DFT results

tetragonal Mg₃Sb (I4/mmm) was studied in r²SCAN, where its real relative permittivity (n² − k²) at 633 nm equals -6.8 and its ε2 at 633 nm equals 26.